Computed values

[optB86b-vdW] Sr2NiAgSi6 (Amm2) (remark: doubtful: it includes the strain energy of another functional's geometry): SrAgSi3–SrNiSi3 mixing energy (I4mm endmembers as reference) = -7.337 meV atom⁻¹